First-principles data

Within PBEsol, Ba2SrSc4O9 (R-3m) (remark: doubtful: the cell and its end members may not have kept one structure) is found to have a mixing energy relative to Ba3Sc4O9 and Sr3Sc4O9 in the R-3m structure of 12.15 meV per atom.